CH3CCHC(CH2)O adsorbed on Mo(110); rev-vdW-DF2 (remark: this method missed its lab check); formation energy (against CH4(g), H2O(g) and H2(g)): 2.43 eV
an interstitial O2 molecule in amorphous InGaZnO4, at a site beside a void where it rests at charge 0 as a triplet O2 molecule, with O bonded to no metal, and O bonded to no metal, Fermi level at the conduction band minimum, against O2 gas; DD-PBE0 (remark: a learned potential made the glass; not checked against measurements, and a related check on crystals missed; without dispersion; one site in one model); formation energy (charge -1): -0.22 eV; formation energy (charge -2): -0.86 eV
one excess H2O in molecular or dissociated (2 OH) form in a-InGaZnO (In/Ga/Zn = 5/1/3), at a site beside a void where it rests at charge 0 as two hydroxyls, with O bonded to Zn at 2.03 Å, In at 2.22 Å, In at 2.31 Å, and O bonded to In at 2.13 Å, In at 2.16 Å, In at 2.43 Å, Fermi level at the conduction band minimum, against water vapour; r2SCAN (remark: a learned potential made the glass; not checked against measurements, and a related check on crystals missed; without dispersion; one site in one model); formation energy (charge 0): -1.49 eV
one added water molecule (whole or as two hydroxyls) in amorphous In-Zn oxide (In:Zn = 5:1), at a site beside a void where it rests at charge 0 as two hydroxyls, with O bonded to Zn at 2.00 Å, In at 2.27 Å, In at 2.28 Å, and O bonded to Zn at 2.10 Å, In at 2.20 Å, In at 2.22 Å, Fermi level at the conduction band minimum, against water vapour; r2SCAN (remark: a learned potential made the glass; not checked against measurements, and a related check on crystals missed; without dispersion; one site in one model); formation energy (charge 0): -1.66 eV
Rh(cyclo[CH2CH2CHCHCH2CHCHCH]) adsorbed on Rh(111) precovered with 4.0 N per nm², 1.01 nm² cell; RPBE//rev-vdW-DF2 (remark: the same calculation in rev-vdW-DF2 missed its lab check on clean surfaces); formation energy (against Rh(s), CH4(g) and H2(g)): 9.70 eV; change in adsorption energy from the clean surface (positive if weaker): 0.09 eV
WCp adsorbed on W(110); RPBE//rev-vdW-DF2 (remark: the same calculation in rev-vdW-DF2 missed its lab check); formation energy (against W(s), CH4(g) and H2(g)): 5.95 eV
one added water molecule (whole or as two hydroxyls) in amorphous Ga-Zn oxide (Ga:Zn = 1:1), at a site beside a void where it rests at charge 0 as two hydroxyls, with O bonded to Zn at 1.93 Å, Zn at 2.00 Å, Zn at 2.10 Å, and O bonded to Zn at 1.90 Å, Fermi level at the conduction band minimum, against water vapour; HISS (remark: a learned potential made the glass; not checked against measurements, and a related check on crystals missed; without dispersion; one site in one model); formation energy (charge 0): -0.65 eV
Co(0001) with adsorbed CH3CH(C)OH; optB88-vdW//rev-vdW-DF2 (remark: the same calculation in rev-vdW-DF2 missed its lab check); formation energy (against CH4(g), H2O(g) and H2(g)): 2.60 eV